* amorphous InGaZnO4 cooled from the melt at 270 K/ps, Zn atom (bonded to 4 O; 3.71 Å from the defect) at an O vacancy holding two H (charge 0; as two H on metals; the missing O was bonded to 3 Zn; nearest metals Zn at 1.6 Å, Zn at 2.1 Å, Zn at 2.3 Å, Zn at 3.1 Å and In at 3.7 Å): HSE06 on r2SCAN geometries (remark: such values missed their lab check; a learned potential made the glass) C_Q(⁶⁷Zn) -27.1 MHz
* a-InGaZnO (In:Ga:Zn = 1:1:2), Zn atom (bonded to 4 O; 3.10 Å from the defect) at interstitial H (charge -1; as a hydroxyl; nearest metals Ga at 2.5 Å, In at 2.7 Å, Ga at 2.8 Å, In at 3.0 Å and Zn at 3.1 Å): HSE06 on r2SCAN geometries (remark: such values missed their lab check; a learned potential made the glass; the structure isn't a minimum in HSE06; metals trap two of the electrons, and in HSE06 such forms are almost never as stable as charge +1; includes a lasting rearrangement of the glass) C_Q(⁶⁷Zn) 35.3 MHz
* amorphous In-Ga-Zn oxide (In:Ga:Zn = 2:1:1), Zn atom (bonded to 5 O at 1.89 to 2.49 Å), defect-free, quenched sample 3: r²SCAN (remark: such values missed their lab check; a learned potential made the glass) C_Q(⁶⁷Zn) -23.7 MHz, EFG asymmetry parameter η 0.47
* amorphous In-Zn oxide (In:Zn = 1:3), Zn atom (with a share of the trapped electrons; neighbours O at 1.98, 2.04 and 2.07 Å; nearest metal Zn at 2.60 Å; 1.79 Å from the defect) at an O vacancy (charge 0; the missing O was bonded to 1 In and 3 Zn; nearest metals Zn at 1.8 Å, Zn at 1.8 Å, Zn at 1.8 Å, In at 2.2 Å and Zn at 3.1 Å): r²SCAN (remark: such values missed their lab check; a learned potential made the glass; includes a lasting rearrangement of the glass; the sign means little, as η is near 1) C_Q(⁶⁷Zn) -10.7 MHz, EFG asymmetry parameter η 0.94
* amorphous Ga-Zn oxide (Ga:Zn = 2:1), Zn atom (with a share of the trapped electrons; neighbours O at 1.94 and 2.04 Å; nearest metal Zn at 2.33 Å; 2.61 Å from the defect) at interstitial H (charge -1; as a hydroxyl; nearest metals Zn at 2.4 Å, Zn at 2.5 Å, Zn at 2.6 Å, Zn at 2.8 Å and Ga at 2.8 Å): r²SCAN (remark: such values missed their lab check; a learned potential made the glass; metals trap two of the electrons, and in HSE06 such forms are almost never as stable as charge +1; includes a lasting rearrangement of the glass) C_Q(⁶⁷Zn) 42.3 MHz, EFG asymmetry parameter η 0.56
* a-InGaZnO (In:Ga:Zn = 3:1:2), Zn atom (bonded to 4 O at 1.93 to 2.00 Å), defect-free, quenched sample 5: r²SCAN (remark: such values missed their lab check; a learned potential made the glass) C_Q(⁶⁷Zn) 15.9 MHz, EFG asymmetry parameter η 0.72
* a-InGaZnO (In:Ga:Zn = 4:2:3), Zn atom (with a share of the trapped electrons; neighbours O at 1.93, 2.00 and 2.08 Å; nearest metal In at 2.52 Å; 1.8 Å from the defect) at an O vacancy holding one H (charge -1; as H on metal; the missing O was bonded to 1 In, 1 Ga and 1 Zn; nearest metals Zn at 1.8 Å, In at 1.8 Å, In at 2.8 Å, In at 2.9 Å and Ga at 3.1 Å): r²SCAN (remark: such values missed their lab check; a learned potential made the glass; metals trap two of the electrons, and in HSE06 such forms are almost never as stable as charge +1) C_Q(⁶⁷Zn) 15.9 MHz, EFG asymmetry parameter η 0.49
* a-InGaZnO (In:Ga:Zn = 5:1:6), Zn atom (bonded to 4 O at 1.92 to 2.08 Å) (the higher in coupling of 2 such), defect-free, quenched sample 3: HSE06 on r2SCAN geometries (remark: such values missed their lab check; a learned potential made the glass) C_Q(⁶⁷Zn) 22.7 MHz